First-principles data

Q: What does PBE give for ScTi4TaGa8 (C2/m)?
A: The shortest distance from Ti to its first shell of neighbours is 2.694 Å and the longest distance from Ti to its first shell of neighbours is 2.758 Å.

Task: estimate the MACE-MPA-0 (machine-learned potential) result for RhMg (Pm-3m) (on the lattice of RhAl).
Answer: shear modulus (Hill average) 78.80 GPa, Young's modulus (Hill average) 207.8 GPa, elastic constant C11 268.1 GPa, elastic constant C12 151.6 GPa, elastic constant C44 96.52 GPa and Poisson's ratio (Hill average) 0.318

Task: estimate the PBE result for a 2D slab of VSe2.
Answer: lowest optical phonon at the zone centre (negative if imaginary) 117.9 cm⁻¹

Task: estimate the PBE result for ScTaO4 (Cmmm) (remark: doubtful).
Answer: electron effective mass 0.86 m_e

Task: estimate the r2SCAN result for CoAl3 (P4/mmm).
Answer: lattice constant a 2.728 Å, lattice constant c 7.404 Å, density 4.215 g/cm³ and mean distance to the nearest neighbour 2.520 Å

Q: What does PBEsol give for Al4AsPS3 (P-6m2)?
A: The density of states within about 0.2 eV of the Fermi level is 0.167 states/eV per atom.

Task: estimate the LDA result for ordered InP0.2As0.8 (I-4) (-3% uniaxial strain along [100], other dimensions held).
Answer: energy relative to the unstrained cell 7.666 meV/atom and uniaxial stress, positive in tension -2.948 GPa

Q: What does GW (G0W0 from PBE) give for ordered KCl0.5Br0.5 (R-3m) (-0.5% biaxial strain in the (0001) plane)?
A: The calculated smallest direct gap is 7.277 eV.

Task: estimate the PET-OMat-S (machine-learned potential) result for a 2D slab of CoBr2 (remark: not the ground state; doubtful).
Answer: lowest optical phonon at the zone centre (negative if imaginary) 90.37 cm⁻¹

Task: estimate the r2SCAN+rVV10 result for ZrTe2 (P-3m1).
Answer: density of states within about 0.2 eV of the Fermi level 0.207 states/eV per atom, mean Fermi velocity 4.018 10⁵ m/s, shear modulus (Hill average) 20.51 GPa, Young's modulus (Hill average) 49.22 GPa, elastic constant C11 76.09 GPa and elastic constant C12 15.74 GPa

Task: estimate the GW (G0W0 from PBEsol) result for CuGaCl4 (P2/m).
Answer: calculated smallest direct gap 1.894 eV

Q: What does LDA give for Li2TeO3 (Cc) (-0.5% biaxial strain in the (100) plane)?
A: The energy relative to the unstrained cell is 0.390 meV/atom and the mean in-plane stress, positive in tension is -0.651 GPa.

Task: estimate the PET-MAD-S 1.6 (machine-learned potential) result for PbGe5Si10 (P1).
Answer: volume 22.0 Å³/atom

Q: What does GW (G0W0 from PBE) give for SnPtS4 (P-3m1) (-1% biaxial strain in the (0001) plane)?
A: The calculated smallest direct gap is 2.066 eV.

Q: What does rev-vdW-DF2 give for RuO4 (P-43n) (at 0.5 GPa)?
A: The hole mass (harmonic mean over directions) is 3.656 m_e.

Task: estimate the r2SCAN result for Hf2TaC3 (C2/m) (C2/m order with 44% unlike pairs).
Answer: formation energy -1.07 eV/atom